First-principles data

Calculations on a neutral V_Nb center in WC-type NbN (No. 187) (36-atom supercell at -0.8% equibiaxial strain parallel to (0001), N-rich growth conditions) with r²SCAN yield a formation energy of 1.12 eV.

With GGA-PBE, we obtain for a neutral Si_i center in wurtzite SiGe (No. 186) (in the germanium-rich limit, using a cell of 48 atoms) a formation energy of 3.03 eV.

Calculations on a neutral V_N center (next to 2 Ge and 2 Si) in SnGe3Si2N8 (No. 160) (vs. pure elements, 28 atoms/cell) with r²SCAN yield a formation energy of 3.83 eV.

Calculations on a neutral V_In center in InGaN2 (No. 115) (vs. pure elements, 32 atoms/cell) with GGA-PBE yield a formation energy of 5.44 eV.

With MS2, we obtain for a neutral Si vacancy (site 1 of 2) in GeSi3O8 (Cmmm) (24-atom cell, from the pure elements) (remark: doubtful: it includes the strain energy of another functional's geometry) a formation energy of 14.12 eV.

Calculations on a neutral H_i center in MgHg2 (No. 139) (in the mercury-rich limit, using a cell of 27 atoms) with SevenNet-0 (machine-learned potential) (remark: doubtful: it relaxed to a cell whose proportions differ from the given one's by over 8%) yield a formation energy of 0.53 eV.

Calculations on a neutral In_Te center (site 2 of 2) in In4Te3 (No. 166) (in the tellurium-rich limit, using a cell of 28 atoms) with GGA-PBE (remark: doubtful: it includes the strain energy of another functional's geometry) yield a formation energy of 1.66 eV.

Calculations on a neutral W vacancy in WMoGeSi3 (Amm2) (36-atom cell, from the pure elements) with PET-OMat-S (machine-learned potential) yield a formation energy of 3.15 eV.

Calculations on a neutral V_Ge center (site 3 of 3) in triclinic CaGe2O5 (vs. pure elements, 32 atoms/cell) with GGA-PBE yield a formation energy of 10.81 eV.

Calculations on a neutral V_N center (site 2 of 3) in Sc4InN5 (No. 166) (vs. pure elements, 30 atoms/cell) with GGA-PBEsol yield a formation energy of 3.56 eV.

Calculations on a neutral Cr_Si center in A15 Cr3Si (in the silicon-rich limit, using a cell of 32 atoms) with LAK (remark: doubtful: it includes the strain energy of another functional's geometry) yield a formation energy of 2.65 eV.

Calculations on a neutral V_Sn center (site 4 of 4) in a sheet of Sn4SSe7 (vs. pure elements, 36 atoms/cell) with MACE-MPA-0 (machine-learned potential) yield a formation energy of 3.25 eV.

Calculations on a neutral Ir_i center in IrSi2 (No. 225) (in the silicon-rich limit, using a cell of 48 atoms) with r²SCAN yield a formation energy of 1.94 eV.

With SevenNet-l3i5 (machine-learned potential), we obtain for a neutral V_Al center (4-fold site) in sillimanite (Al2SiO5) (No. 62) (vs. pure elements, 32 atoms/cell) a formation energy of 12.54 eV.

With r²SCAN, we obtain for a neutral Mg vacancy in perovskite KMgF3 (Pm-3m) (40-atom cell, from the pure elements) a formation energy of 14.17 eV.

With MACE-MPA-0 (machine-learned potential), we obtain for a neutral V_Al center in CuAu-ordered InAlAs2 (32-atom supercell at -2.4% equibiaxial strain parallel to (001), pure elements as reservoirs) a formation energy of 2.58 eV.